Calculated properties

gas-phase silylation SiH(N(CH3)2)3 + Si2H6 → CH3N(CH3)SiH(SiH3)N(CH3)CH3 + SiH3N(CH3)2; ωB97M-V//ωB97X-D3(BJ); Eckart tunneling correction factor for the highest transition state at 100 °C 1; Eckart tunneling correction factor for the highest transition state at 200 °C 1; Eckart tunneling correction factor for the highest transition state at 300 °C 1; Eckart tunneling correction factor for the highest transition state at 400 °C 1
Ti(CH3)Cl3 + N2H4 → Ti(NH2NH)Cl3 + CH4 (gas-phase protonolysis); ωB97M-V//ωB97X-D3(BJ); Eckart tunneling correction factor for the highest transition state at 100 °C 4.3; Eckart tunneling correction factor for the highest transition state at 200 °C 2.4; Eckart tunneling correction factor for the highest transition state at 300 °C 1.8; Eckart tunneling correction factor for the highest transition state at 400 °C 1.5